Calculated properties

- added oxygen atom in amorphous Ta₅₀Si₂₀N₃₀, mean over cells, equilibrium with ideal triplet O₂ gas at half occupancy of the most stable site: PBEsol on rescaled r²SCAN geometries (remark: not checked against measurements; a most stable site has a host atom moved to another place, and a lower one may have been missed; the glass itself settled at a site, which makes this unsure; a site's energy may be too low, if the glass itself settled; a learned potential made the glass) log10 of the gas pressure in bar (25 °C) -118.0, log10 of the gas pressure in bar (100 °C) -92.4, log10 of the gas pressure in bar (400 °C) -47.1
- added sulfur atom in amorphous W₂N, mean over cells, equilibrium with ideal triplet S₂ gas at half occupancy of the most stable site: r²SCAN (remark: not checked against measurements; a site's energy may be too low, if the glass itself settled; a cell of the glass isn't fully settled; a most stable site has a host atom moved to another place, and a lower one may have been missed; the glass itself settled at a site, which makes this unsure; a learned potential made the glass) log10 of the gas pressure in bar (25 °C) -46.3, log10 of the gas pressure in bar (100 °C) -34.9, log10 of the gas pressure in bar (400 °C) -14.8